With r²SCANh, we obtain for CdSe2 (#58) a volume of 25.4 Å³ per atom.

With DFT (PBEsol), we obtain for HfRe (#227) a volume of 16.8 Å³ per atom.

With r²SCAN+rVV10, we obtain for KNaBaO2 (P21/m) a volume of 18.7 Å³ per atom.

With r2SCAN meta-GGA, we obtain for BaRu2Ga6 (I4/mmm) a volume of 18.2 Å³ per atom.

Calculations on Cs4NaSnWO3F9 (P21/m) with r2SCAN meta-GGA yield a volume of 18.4 Å³ per atom.

With DFT (PBEsol), we obtain for TiCoSi (#62) a volume of 12.6 Å³ per atom.

Calculations on Hf16AgC12S8 (#166) with r2SCAN meta-GGA yield a volume of 15.8 Å³ per atom.

With r²SCAN+rVV10, we obtain for GeNb2Mo2S8 (#14) a volume of 19.1 Å³ per atom.